Computed values

Crystal  Space group  Theory  Theoretical band gap [eV]
ordered KTe<sub>0.5</sub>Se<sub>0.5</sub>  P3m1  HSE06  1.05